{"compound": "SnIrCa", "space_group": "P4/nmm", "system": "external pressure of 6 GPa", "method": "PET-OMAD-S (machine-learned potential)", "remark": "without LO-TO splitting", "highest-frequency Γ mode without LO–TO splitting [cm⁻¹]": 231}
{"compound": "Pb6ZnSe7", "space_group": "I4/mmm", "method": "SevenNet-0 (machine-learned potential)", "remark": "without LO-TO splitting", "highest-frequency Γ mode without LO–TO splitting [cm⁻¹]": 194}
{"compound": "cobalt monoboride (CoB)", "space_group": "Pnma", "system": "+3% biaxial strain parallel to (010), zero out-of-plane strain", "method": "PBEsol", "remark": "without LO-TO splitting", "highest-frequency Γ mode without LO–TO splitting [cm⁻¹]": 702}
{"compound": "thorium nitride fluoride (ThNF)", "space_group": "R-3m", "system": "+1.5% equibiaxial strain in (0001)", "method": "PBEsol", "remark": "without LO-TO splitting", "highest-frequency Γ mode without LO–TO splitting [cm⁻¹]": 566}
{"compound": "Al4NP2As", "space_group": "Pmm2", "system": "+1% [001] uniaxial strain, lateral dimensions fixed", "method": "PBEsol", "remark": "without LO-TO splitting", "highest-frequency Γ mode without LO–TO splitting [cm⁻¹]": 512}
{"compound": "Pd3Sn", "space_group": "Pmmn", "method": "PET-OMAD-S (machine-learned potential)", "remark": "without LO-TO splitting", "highest-frequency Γ mode without LO–TO splitting [cm⁻¹]": 209}
{"compound": "SnNa2GeCl6", "space_group": "R3", "system": "uniaxial [1-100] strain of -0.5%", "method": "r2SCAN", "remark": "without LO-TO splitting", "highest-frequency Γ mode without LO–TO splitting [cm⁻¹]": 295}
{"compound": "Zr6WPt", "space_group": "I4/mmm", "system": "at 1.5 GPa", "method": "PBEsol", "remark": "without LO-TO splitting", "highest-frequency Γ mode without LO–TO splitting [cm⁻¹]": 204}
{"compound": "Ta6C5", "space_group": "C2/m", "system": "-1% equibiaxial strain in (001)", "method": "SevenNet-l3i5 (machine-learned potential)", "remark": "without LO-TO splitting", "highest-frequency Γ mode without LO–TO splitting [cm⁻¹]": 643}
{"compound": "RhCaO6Cl", "space_group": "P312", "method": "SevenNet-0 (machine-learned potential)", "remark": "without LO-TO splitting", "highest-frequency Γ mode without LO–TO splitting [cm⁻¹]": 662}
{"compound": "GeSnS3Te", "space_group": "P3m1", "system": "-1% equibiaxial strain in (0001)", "method": "r²SCAN+D3(BJ)", "remark": "without LO-TO splitting", "highest-frequency Γ mode without LO–TO splitting [cm⁻¹]": 360}
{"compound": "Sn2YMg", "space_group": "P4/mmm", "method": "HSEsol", "remark": "without LO-TO splitting", "highest-frequency Γ mode without LO–TO splitting [cm⁻¹]": 216}